{"compound": "monoclinic MnNa2SiO4", "space_group": "Pc, monoclinic", "method": "r²SCAN", "bulk modulus [GPa]": 79}
{"compound": "åkermanite-type CoBa2Ge2O7", "method": "r2SCAN+U+rVV10", "bulk modulus [GPa]": 85}
{"compound": "hexagonal Ga2InAu2", "space_group": "P63/mmc, hexagonal", "method": "r²SCAN", "bulk modulus [GPa]": 90}
{"compound": "cubic Co", "space_group": "Im-3m, cubic", "expt.": "Co (P63/mmc): bulk modulus = 186 GPa (298 K)", "method": "r²SCAN", "bulk modulus [GPa]": 209}